Compound  Space group  System  Theory  Remark  Result
monoclinic Nb<sub>7</sub>CoLi<sub>24</sub>O<sub>32</sub>  No. 8  -  HSEsol  the magnetic order is undecided  magnetic moment 0.03 μB/atom
monoclinic Ga<sub>4</sub>CaO<sub>7</sub>  No. 15  -  hybrid DFT (HSE06)  -  magnetic moment 0.00 μB/atom
Cu2SiS3  Cmc21  (100) surface  the study of adsorption in HSE06+D4 (starting from r2SCAN's structures)  -  adsorption energy of S by HSE06+D4 1.30 eV
triclinic BiGdSrBaO<sub>6</sub>  No. 2  -  r2SCAN+rVV10  -  density 7.35 g/cm³; energy above competing phases 13 meV/atom; cohesive energy 5.50 eV/atom